InP [F-43m], ordered alloy formed by replacing 1 out of every 8 In atoms with Y, neutral In7YP8 supercell, space group F-43m, uniaxial tension along [111], all other stress components relaxed | PBEsol | true tensile stress at 15% strain 10.6 GPa | true tensile stress at 16% strain 10.7 GPa | true tensile stress at 17.5% strain 10.5 GPa | true tensile stress at 20% strain 7.70 GPa
gas-phase reaction W(CO)5(NH3) → W(CO)4(NH3) + CO | ωB97M-V//PBE0-D3(BJ) (remark: this method missed its lab check) | Gibbs energy change on reaction at 700 K and 1 bar 50 kJ mol⁻¹
AlCl2F* → AlClF* + Cl* step on Al-terminated D0₂₃-ZrAl3(110) | r²SCAN+rVV10//rev-vdW-DF2 (remark: this method puts whole depositions too far uphill) | reaction energy with each species adsorbed separately 0.11 eV
amorphous Ga-Zn-O with Ga:Zn = 5:1, O atom (bonded to 2 Ga and 1 Zn; to 3 Ga without the defect; 3.49 Å from the defect) at interstitial H (charge +1; as a hydroxyl; nearest metals Ga at 2.4 Å, Zn at 2.5 Å, Zn at 2.5 Å, Ga at 2.6 Å and Ga at 2.8 Å) | LAK on r²SCAN geometries (remark: such values missed their lab check; a learned potential made the glass) | ¹⁷O C_Q 3.04 MHz
Mo [Im-3m], Mg_Mo-N_i pair, supercell of 108 sites, pair distance 1.91 Å, 4 shared host neighbours, N with 5 neighbouring Mo | r²SCAN | change in relaxation volume upon pair formation -2.4 Å^3 | largest shift in position of any host atom 0.32 angstrom | QTAIM atomic charge q(Mg) 1.52 e | shortest magnesium-molybdenum distance 2.64 angstrom | off-center displacement of Mg 0.36 angstrom | QTAIM atomic charge q(N) -1.58 e
hydroxylated monoclinic HfO2(001), with 7.6 bridging OH per nm², S atom (bonded to 2 H, and to Hf of the surface; donating 2 H bonds to O) of intact adsorbed H2S, coverage 0.95 per nm² | r²SCAN ΔSCF on r²SCAN+rVV10 geometries (remark: its lab check passed, but had no case like this) | binding energy Eb of the sulfur 2p3/2 level with respect to the vacuum level of the surface without adsorbates (calibrated to one measured line) 168.82 eV
amorphous Si28B6P4O75 (BPSG, 3 B : 2 P : 14 Si), reaction P=O + H2 → P(H)-OH of one molecule with one P=O bond, on average for 3 bonds taken as representative | rev-vdW-DF2 on r²SCAN+rVV10 geometries (remark: the same calculation in r2SCAN+rVV10 missed its lab check on reaction energies; the glass is a bond-switching model) | energy of reaction from the separated gas molecule and glass, negative when energetically favored 0.66 eV
bare Pd(111) surface, surface Pd atom (bonded to 2 H and 9 Pd; 0.1 Å above the adsorbate-free surface's top heavy atom) beside reacted AsH3 (split into As (on Pd) and 3 × H (on Pd)), surface coverage 0.95 nm⁻² | r²SCAN+rVV10 (remark: other products may be lower) | r(Pd-H) 1.81 angstrom | Pd-Pd bond length (min) 2.76 angstrom | d_max(Pd–Pd) 2.82 angstrom
hexagonal BN, antisite nitrogen on the boron sublattice (NB), overall spin moment 0 μB when the defect charge is 0, 1 μB when it is -1 | r²SCAN (remark: the same atoms are lower as another defect; one vibration describes it poorly; such values missed their lab check) | Huang–Rhys factor for lattice relaxation after the charge-state change -1 → 0, evaluated in charge state 0 32 | effective vibrational energy ħΩ of the charge 0 state along the 0/-1 configuration coordinate 60 meV | effective vibrational energy ħΩ of the charge -1 state along the 0/-1 configuration coordinate 35 meV | 0 K emission peak width (FWHM) for capture of a VBM hole by the -1 charge state 0.53 eV
grain-boundary diffusion of B along the (11-22)[1-100] symmetric tilt boundary of hcp Ru | PBEsol (remark: the same calculation in r2SCAN missed its lab check) | substitutional boron energy relative to the most stable boron state there 1.98 eV | relative energy of interstitial B, referenced to the most stable B state there 0.00 eV
vapor-phase ligand metathesis of TaH3Cl2 with BH3 giving TaH4Cl and BH2Cl | ωB97X-D3(BJ) | ΔS of reaction at 1 bar and 298 K 20.1 J/(mol K) | ΔZPE_rxn -5.3 kJ mol⁻¹
bare (101) surface of anatase TiO2, Si atom (bonded to H and 3 Cl) of intact adsorbed SiHCl3, surface coverage 0.86 nm⁻² | r²SCAN+rVV10 (remark: at best metastable, as a reacted form is lower) | r(Si-H) 1.46 angstrom | minimum bond distance r_min(Si–Cl) 2.02 angstrom | d_max(Si–Cl) 2.05 angstrom | height above the topmost non-hydrogen atom of the adsorbate-free surface 2.5 angstrom
reaction Cu(dmap)* → Cu(CH3N(CH3)CH2C(CH3)O)* + H* on Al/Cu-terminated η2-CuAl(001) (axes b < c < a), dmap: 1-dimethylamino-2-propoxide | harmonic transition-state theory on RPBE//rev-vdW-DF2 (remark: the barrier may be too low, as DFT didn't follow the whole path) | log10(kf/s⁻¹) at 200 °C -1.4 | log10(kf/s⁻¹) at 300 °C 1.2 | log10(kf/s⁻¹) at 400 °C 3.0 | log10 of the reverse rate constant in s⁻¹ at 300 °C, per site at unit coverages 5.8
the reaction Mo(N(CH3)2)4(NH3)* → Mo(N(CH3)2)4* + NH3* on Mo/N-terminated β-Mo2N(001) | harmonic transition-state theory on r²SCAN+rVV10//rev-vdW-DF2 (remark: the same calculation in rev-vdW-DF2 missed its lab check on barriers; may include the slab's own magnetism; the barrier may be far too high, as the path may not begin at the reactant's lowest pose; no saddle, as the path falls straight to the products; further bonds break past the saddle) | log10(kf/s⁻¹) at 200 °C 7.4 | log10(kf/s⁻¹) at 300 °C 8.4 | log10(kf/s⁻¹) at 400 °C 9.2
4H-SiC [P63mc], substitutional aluminum impurity at the carbon site (AlC), hexagonal C site, spin moment 1 μB in charge state 0 and 0 μB in charge state -1, metastable in charge state -1 | HSE06 (remark: the same atoms are lower as another defect; such values missed their lab check) | PL FWHM (0 K, electron capture, initial charge 0) 0.39 eV | 0 K emission peak width (FWHM) for capture of a VBM hole by the -1 charge state 0.37 eV
a free-standing (110) film of 10 cation layers cut from rock salt (Fm-3m) ZnO, 2×2 cell, with 5 H2O taken up on each face per 51 Å² cell | LDA on r²SCAN+rVV10 geometries (remark: not checked against measurements; some molecules are loosely bound and turn easily; sensitive to the arrangement of H) | magnitude of the vacuum potential step across the slab 0.01 eV
amorphous In-Zn-O with In:Zn = 1:5, O atom (bonded to 1 In and 3 Zn; 3.62 Å from the defect) at interstitial H (charge -1; as a hydroxyl; nearest metals Zn at 2.4 Å, Zn at 2.6 Å, Zn at 2.7 Å, Zn at 2.9 Å and Zn at 3.0 Å) | r²SCAN (remark: not checked against measurements; a learned potential made the glass; it may ionize in a larger cell; metals trap two of the electrons, and in HSE06 such forms are almost never as stable as charge +1; without the cell's charged background, about 0.2 eV higher per unit of positive charge; with the core hole its sign may differ) | initial-state O 1s core-level shift (CLS) from the mean O binding energy in the defect-free film -0.36 eV | O 1s BE shift (initial state only, same atom, defective minus pristine) -0.36 eV
o-phase Hf0.5Zr0.5O2(100) on an amorphous SiO2 layer, O atom (bonded to 3 Si at 1.80 to 1.86 Å; 4.7 Å from the defect's centre; 4.7 Å into the amorphous SiO2 from the other interface) at an O vacancy (charge +2; 4.6 Å into the amorphous SiO2 from the interface) in a stack | HSE06 ΔSCF (remark: atoms' shifts narrowly missed their lab check; one small model of the interface; the alloy is an ordered stand-in; atoms move off their sites; not converged with the cell's size) | O 1s chemical shift relative to the same atom in the absence of the defect 2.71 eV
substitutional indium (In_Hf) near the interface in an amorphous HfO2-on-In3GaZn2O8 stack, both layers amorphous, z = 1.2 Å into a-HfO2 (z = 0 at interface 1), bonding neighbors: 6 O | HSE06 (remark: one site in one model; this method missed its lab check) | isotropic hyperfine coupling constant A_iso of the 17O nucleus with the most spin density, charge state 0 -48.7 MHz
surface step H2* → 2 H* over mixed Al/Rh-terminated RhAl(110) carrying 4.9 I per nm², surface cell area 1.01 nm² | optB88-vdW//rev-vdW-DF2 (remark: not checked against measurements) | reaction energy with each species adsorbed separately -0.44 eV
monoclinic ZrO2 [P21/c], Li on Zr's site, charge -1, C1 symmetry, atom: the defect's O, with 1 O, 2 Zr and 1 Li as neighbours | r²SCAN | ωE (stiffest axis, all other atoms clamped) 644 cm-1 | ν̃_E (intermediate-stiffness axis, all other atoms fixed) 495 cm-1 | lowest vibrational wavenumber from the single-atom partial Hessian (all other atoms frozen) 266 cm-1
α-cristobalite SiO2(101) with 4.9 single silanols per nm², reaction O-Sb(OEt)2* + Te(SiMe3)2 → O-Sb(OEt)(Te(SiMe3))* + SiMe3(OEt) (ligand swap with a co-reactant; following O-H* + Sb(OEt)3 → O-Sb(OEt)2* + EtOH; the grafted Sb is bonded to one O of the surface), 1.63 nm² cell | HSE06-D3(BJ)//r²SCAN+rVV10 (remark: not checked against measurements) | adsorption energy of the reactant before it reacts (negative values mean binding) -0.93 eV | net reaction energy including product desorption, from separated reactants to separated products -0.96 eV | product-complex energy relative to the separated reactants (products adsorbed, not yet desorbed) -0.84 eV
amorphous phase of In-Ga-Zn-O with 1:3:2 cation stoichiometry, O atom (of a hydroxyl; neighbours Ga at 1.92 Å (which has 5 O), In at 2.18 Å (5 O); H at 0.980 Å; 0.98 Å from the defect) at interstitial H (charge +1; as a hydroxyl; nearest metals Ga at 2.5 Å, In at 2.6 Å, Zn at 2.7 Å, Ga at 2.9 Å and Ga at 3.3 Å) | LAK with a full core hole on r²SCAN geometries (remark: such values missed their lab check; a learned potential made the glass) | oxygen K-edge absorption threshold shift ΔE relative to the same atom in the absence of the defect 2.08 eV | O K-edge XANES centroid shift (same atom, with defect minus without) 0.58 eV
Mo(PF3)5 on a tetragonal MoSi2(110) surface terminated by both Mo and Si atoms | optB88-vdW//rev-vdW-DF2 (remark: the same calculation in rev-vdW-DF2 missed its lab check) | ΔE_form (ref. Mo(s), HF(g), PH3(g), H2(g)) -11.41 eV
the reaction CH3OH* → CH3O* + H* on Ir(111) precovered with 2.9 PF3 per nm², 1.03 nm² cell | harmonic transition-state theory on optB88-vdW//rev-vdW-DF2 (remark: the same calculation in rev-vdW-DF2 missed its lab check on clean surfaces' barriers) | log10(kf/s⁻¹) at 200 °C 5.1 | log10(kf/s⁻¹) at 300 °C 6.4 | log10(kf/s⁻¹) at 400 °C 7.2 | log10 of the reverse rate constant in s⁻¹ at 300 °C, per site at unit coverages 7.7
aqueous species Y(H3SiO4)2(H2O)6⁺, dodecahedral, singlet, ligand bound by 2 O, protonated at O ×6; ligand, in any protonation state: silicate | ωB97M-V/SMD//B3LYP-D4 with no outer waters | highest occupied MO energy -10.476 eV | LUMO energy (may be a diffuse state) 0.352 eV | gas-to-solution transfer energy (continuum solvent model) -478.4 kJ mol⁻¹ | dipole moment μ about the centre of mass 22.53 D
amorphous In-Ga-O with In:Ga = 3:1, O atom (bonded to 2 In and 1 Ga; 2.80 Å from the defect) at an O vacancy holding two H (charge +2; as one H on metal and a hydroxyl; the missing O was bonded to 2 In and 2 Ga; nearest metals Ga at 1.8 Å, In at 2.4 Å, Ga at 2.4 Å, In at 2.4 Å and Ga at 3.4 Å) | HSE06 on r²SCAN geometries (remark: such values missed their lab check; a learned potential made the glass) | ¹⁷O C_Q 5.07 MHz
θ-Al2O3 [C2/m], F on O's site next to interstitial H, charge -1, spin 1/2, on the O site with 3 Al at a mean 1.83 Å, about C1 symmetry, nucleus: O with 4 Al at 1.80 to 1.97 Å, 1.8 Å from the atom with the most spin | r²SCAN on HSE06 geometries (remark: this charge is never the stable one) | quadrupolar coupling constant χ of oxygen-17 0.37 MHz | net spin within the atom's Voronoi cell 0.054 electrons
AlAs [F-43m], recoiling Al atom, bonded to 4 As, 144-atom cell at 0 K, kicked along [-1 -0.72 0.65], 11° from pointing at a bonded neighbour, on a line that passes 0.5 Å from the As atom 2.4 Å ahead, one trajectory after a recoil of 22.6 eV | r²SCAN (remark: not checked against measurements) | stored defect energy after relaxation 7.78 eV
amorphous phase of In-Ga-Zn-O with 2:1:3 cation stoichiometry, O atom (bonded to 2 In, 1 Ga and 1 Zn; 2.83 Å from the defect) at an O vacancy holding one H (charge +1; as H on metal; the missing O was bonded to 2 In and 1 Ga; nearest metals In at 2.1 Å, In at 2.3 Å, Ga at 2.7 Å, Zn at 3.0 Å and Ga at 3.2 Å) | r²SCAN (remark: such values missed their lab check; a learned potential made the glass; includes a lasting rearrangement of the glass) | ¹⁷O C_Q -3.38 MHz | quadrupolar asymmetry parameter ηQ 0.11
amorphous In-Zn-O with In:Zn = 1:1, In atom (bonded to 4 O; to 5 O without the defect; 2.51 Å from the defect) at an O vacancy (charge +2; the missing O was bonded to 4 In; nearest metals In at 1.7 Å, In at 2.5 Å, In at 2.7 Å, In at 2.7 Å and Zn at 3.5 Å) | HSE06 on r²SCAN geometries (remark: such values missed their lab check, which had only other elements; a learned potential made the glass; the structure isn't a minimum in HSE06; the sign means little, as η is near 1) | C_Q (e²qQ/h) of ¹¹⁵In -171 MHz
(NH2 + H)/AlN(10-10) at full coverage (one NH2 atop each surface Al, one H atop each surface N), band of the Al-N stretch of NH2 bonded to Al and Hf (one mode per cell) at the reacting site before the step N-H* + N-Hf(NH2)3* → (N)2Hf(NH2)2* + NH3 (earlier: HfCl4 binds at N-H and loses Cl as HCl, then NH3 replaces the grafted group's Cl with NH2, releasing HCl (three times)), cell area 0.9 nm² | rev-vdW-DF2 | average length of the stretching bonds 1.887 angstrom